DFT results

Formula & System & Functional & Remark & log10(equilibrium coverage) of the molecularly adsorbed species at 250 °C, as a fraction of sites and with reactions neglected \\
\hline
amorphous SiO$_{2}$ with 4.1 OH/nm² & benzaldehyde adsorbed, 1.45 nm² supercell, gas pressure 10 Pa & transition-state theory on optB88-vdW//r2SCAN+rVV10 & not checked against measurements; one patch of a glass that a learned potential made; the slab has a lower form & -0.6 \\